Simulation summary

AM05 gives tetragonal TiZrPb₂O₆ in P4mm a mean atomic volume of 13.5 Å3/atom.
DFT (PBEsol) gives Co3NiCu3Ag in P-6m2 a mean atomic volume of 11.6 Å3/atom.
PBE0@PBE gives BiGaS3 in R3c (on the lattice of BiInS3) a calculated E_gap of 1.67 eV.
DFT (PBE) gives tetragonal Cu₂MgO₄ in I4₁/a (at 3 GPa) a volume strain ε_V of -2.227 %.
r2SCAN meta-GGA predicts that NiAs-type BiNi (+1% uniaxial deformation along [0001]) has a mean lateral strain ε_lat of -0.370 %.
revPBE gives a two-dimensional (2D) nanosheet of GeS an ionization potential of 5.12 eV.
DFT (PBEsol) predicts that orthorhombic WNbSi₄ in Amm2 (under biaxial strain of +2.25% in the (010) plane, other dimensions fixed) has an electronic density of states near the Fermi level (within about 0.2 eV) of 0.620 states/eV per atom.
DFT (PBE) predicts that tetragonal WTiO₅ in I4mm (at 20 GPa) has a lattice parameter along the a axis of 5.156 Å, a c of 7.757 Å, a mass density of 5.021 g/cc, a mean nearest-neighbor separation of 1.803 Å, a largest O–ligand distance in the first coordination shell of 1.842 Å and a volume strain ε_V of -17.14 %.
DFT (PBE) predicts that monoclinic Ga₂Sb₂S₃Te₃ in Cm (remark: doubtful: it includes the strain energy of another functional's geometry) has a formation energy per atom of -0.27 eV/atom.
DFT (PBE) predicts that monoclinic Nb₂YLaO₈ in C2 has a mean atomic volume of 13.5 Å3/atom.
SevenNet-l3i5 (machine-learned potential) predicts that trigonal Mg₄SeTe₃ in P3m1 has a formation energy per atom of -0.96 eV/atom.
MACE-MPA-0 (machine-learned potential) gives rhombohedral Sn₂SSe in R3̄m (at 2 GPa) a mean atomic volume of 25.5 Å3/atom.
r2SCAN meta-GGA gives monoclinic MnCrP₂O₈ in P2₁/m a magnetic moment of 0.58 μB per atom.
r2SCAN meta-GGA gives rhombohedral Al₃LuO₆ in R3 a formation energy per atom of -3.42 eV/atom.
r2SCAN meta-GGA gives orthorhombic BiInAg in Imm2 (+2% uniaxial deformation along [010]) a largest Bi–ligand distance in the first coordination shell of 3.544 Å and a mean lateral strain ε_lat of -0.746 %.
DFT (PBEsol) predicts that rhombohedral InFe₂O₄ in R3̄m ((0001) biaxial strain, ε = +3%) has a magnetic moment of 1.29 μB per atom.